DFT results

La15Ni20BP20O10 (I4/m), spin-paired calculation | r²SCAN | energy of formation -1.67 eV/atom